Calculated properties

PET-OMAD-S (machine-learned potential) gives Ba2SrMoO6 (space group Fm-3m) a min. optical phonon freq. at Γ (imag. as negative) of -145.3 cm-1.
PET-OMat-S (machine-learned potential) predicts that tetragonal Li2CaSiTe4 (space group I-42m, #121) has a min. optical phonon freq. at Γ (imag. as negative) of 52.82 cm-1.